Calculated properties

Within HISS, a sheet of NiCl2 in P63mc (2 layers) is found to have a calculated band gap of 5.09 eV. In the lab, bulk NiCl2 (R-3m) shows a band gap of 4.7 eV.
An ultrathin sheet of ordered SnS1.5Se0.5 in P-1 (2 layers) was studied in r²SCAN+D3(BJ), where its calculated band gap equals 1.42 eV.
Within optB86b-vdW, Cu8SiGe in P4/m is found to have a calculated band gap of 0.00 eV.
GeSbTe3 in R3m was studied in rVV10, where its calculated band gap equals 0.00 eV.
Within DFT (PBEsol), Ta3TiMo2Pt2 in I4mm is found to have a calculated band gap of 0.00 eV.
TaNbN in P-3m1 was studied in HSE06 hybrid DFT, where its calculated band gap equals 0.00 eV.
Within HSE06 hybrid DFT, ordered Ba0.75Sr0.25O in Amm2 is found to have a calculated band gap of 3.02 eV.
Within OFR2, Cu2HgSiSeTe3 in Cm (remark: doubtful: the gap is so narrow that the bands may be crossed or inverted) is found to have a calculated band gap of 0.02 eV.